Simulation summary

Formula	Space group	System	Functional	Remark	Result
NaSbTe2	C2/m	-	MACE-MPA-0+D3(BJ) (machine-learned potential)	-	mean atomic volume 30.2 A^3/atom
ordered Hf0.75Zr0.25S2	P-3m1	neutral V_S center (site 3 of 4), 36-site supercell, all Δμ = 0 relative to the elemental phases	PBE	doubtful: it includes the strain energy of another functional's geometry	formation energy E_f 3.77 eV